rubidium magnesium hydride Rb3MgH5 in I4/mcm, No. 140; r2SCAN meta-GGA; mean phonon frequency (Rb): 65 cm-1; mean phonon frequency (Mg): 213 cm-1; mean phonon frequency (H): 711 cm-1
olivine-type CaMnGeO4; r2SCAN+U; mean phonon frequency (Ca): 227 cm-1; mean phonon frequency (Mn): 181 cm-1; mean phonon frequency (Ge): 293 cm-1; mean phonon frequency (O): 432 cm-1
nickel silicide Ni5Si in Cmmm, No. 65; r2SCAN meta-GGA; mean phonon frequency (Ni): 214 cm-1; mean phonon frequency (Si): 278 cm-1
strontium titanium iridium oxide Sr2TiIrO6 in C2/m, No. 12; r2SCAN meta-GGA; mean phonon frequency: 313 cm-1; Debye temperature of the mean phonon frequency: 601 K; widest phonon gap: 135 cm-1; zero point energy: 58.3 meV/atom; isochoric specific heat at 298 K: 0.393 J/(g K)
barium strontium calcium telluride Ba3Sr2CaTe6 in C2/m, No. 12; r2SCAN+rVV10; mean phonon frequency (Ba): 84 cm-1; mean phonon frequency (Sr): 106 cm-1; mean phonon frequency (Ca): 138 cm-1; mean phonon frequency (Te): 86 cm-1
genthelvite (Zn4Be3Si3O12S); r2SCAN meta-GGA; mean phonon frequency (Zn): 181 cm-1; mean phonon frequency (Be): 682 cm-1; mean phonon frequency (Si): 599 cm-1; mean phonon frequency (O): 533 cm-1; mean phonon frequency (S): 274 cm-1
strontium palladium vanadium oxide SrPdVO5 in P-1, No. 2; r2SCAN meta-GGA; mean phonon frequency (Sr): 131 cm-1; mean phonon frequency (Pd): 200 cm-1; mean phonon frequency (V): 415 cm-1; mean phonon frequency (O): 422 cm-1
K2(HF)4(HF2)F in P21/c, No. 14; r2SCAN meta-GGA; mean phonon frequency (K): 123 cm-1; mean phonon frequency (H): 1485 cm-1; mean phonon frequency (F): 237 cm-1
Ag2CdGeTeSe3 in Cm, No. 8; r2SCAN+rVV10; mean phonon frequency (Ag): 76 cm-1; mean phonon frequency (Cd): 90 cm-1; mean phonon frequency (Ge): 188 cm-1; mean phonon frequency (Te): 109 cm-1; mean phonon frequency (Se): 147 cm-1
aluminum thiophosphate (AlPS4) in I222, No. 23; r2SCAN+rVV10; mean phonon frequency (Al): 325 cm-1; mean phonon frequency (P): 410 cm-1; mean phonon frequency (S): 252 cm-1
Si2Te in Cmcm, No. 63; r2SCAN+rVV10; mean phonon frequency: 248 cm-1; Debye temperature of the mean phonon frequency: 477 K; widest phonon gap: 0 cm-1; zero point energy: 46.2 meV/atom; isochoric specific heat at 298 K: 0.350 J/(g K)
half-Heusler HfCoSb in F-43m; r2SCAN meta-GGA; mean phonon frequency (Hf): 133 cm-1; mean phonon frequency (Co): 225 cm-1; mean phonon frequency (Sb): 163 cm-1
Zn2NiSeO6 in C2/c; r2SCAN+U; mean phonon frequency (Zn): 189 cm-1; mean phonon frequency (Ni): 239 cm-1; mean phonon frequency (Se): 324 cm-1; mean phonon frequency (O): 479 cm-1
enargite-type Cu3SbS4; r2SCAN meta-GGA; mean phonon frequency (Cu): 117 cm-1; mean phonon frequency (Sb): 140 cm-1; mean phonon frequency (S): 249 cm-1
strontium manganese oxide Sr7Mn4O15 in P21/c, No. 14; r2SCAN+U; mean phonon frequency (Sr): 138 cm-1; mean phonon frequency (Mn): 347 cm-1; mean phonon frequency (O): 406 cm-1
monoclinic zirconia in P21/c, No. 14; r2SCAN meta-GGA; mean phonon frequency (Zr): 233 cm-1; mean phonon frequency (O): 446 cm-1
Y2Ti2O5Te2 in I4/mmm, No. 139; r2SCAN+rVV10; mean phonon frequency: 280 cm-1; Debye temperature of the mean phonon frequency: 537 K; widest phonon gap: 26 cm-1; zero point energy: 52.1 meV/atom; isochoric specific heat at 298 K: 0.377 J/(g K)
copper chromium selenophosphate (CuCrP2Se6) in C2, No. 5; r2SCAN+rVV10 (remark: At 298 K the displacement of Cu is too large for harmonic theory to hold); mean phonon frequency (Cu): 33 cm-1; mean phonon frequency (Cr): 216 cm-1; mean phonon frequency (P): 372 cm-1; mean phonon frequency (Se): 141 cm-1
potassium platinum sulfide KPt2S3 in R-3m, No. 166; r2SCAN meta-GGA; mean phonon frequency (K): 92 cm-1; mean phonon frequency (Pt): 129 cm-1; mean phonon frequency (S): 297 cm-1
Fe7Co intermetallic in P4/mmm, No. 123; r2SCAN meta-GGA; mean phonon frequency (Fe): 225 cm-1; mean phonon frequency (Co): 224 cm-1
MnGe2O6 in P42/mnm; r2SCAN+U; mean phonon frequency (Mn): 357 cm-1; mean phonon frequency (Ge): 279 cm-1; mean phonon frequency (O): 523 cm-1
lanthanum copper oxyselenide (LaCuOSe) in P4/nmm, No. 129; r2SCAN meta-GGA; mean phonon frequency (La): 134 cm-1; mean phonon frequency (Cu): 87 cm-1; mean phonon frequency (O): 373 cm-1; mean phonon frequency (Se): 138 cm-1
barytocalcite Ba0.5Ca0.5CO3; r2SCAN meta-GGA; mean phonon frequency (Ba): 95 cm-1; mean phonon frequency (Ca): 226 cm-1; mean phonon frequency (C): 1006 cm-1; mean phonon frequency (O): 485 cm-1
InAsO3 in R3m, No. 160; r2SCAN meta-GGA; mean phonon frequency (In): 167 cm-1; mean phonon frequency (As): 231 cm-1; mean phonon frequency (O): 432 cm-1